compound	symmetry	functional	remark	formation energy from the elements [eV atom⁻¹]
tetragonal KLaScTaO$_{6}$	P4mm, tetragonal	r2SCAN+rVV10	doubtful: it includes the strain energy of another functional's geometry	-3.43